Computed values

- the transition state for diffusion of H into the Si-terminated PtSi(011) surface, axes b < a < c, the most weakly bound atom of an adsorbed layer of 10.1 H atoms/nm² (8 per cell), with the others left on the surface, between its most stable site on the surface and that up to 2.37 Å deep: rev-vdW-DF2 frequency ν of the softer of the two H vibrations perpendicular to the diffusion path, host held fixed 1125 cm^-1, upper transverse-mode frequency of hydrogen in the rigid-lattice approximation 1443 cm^-1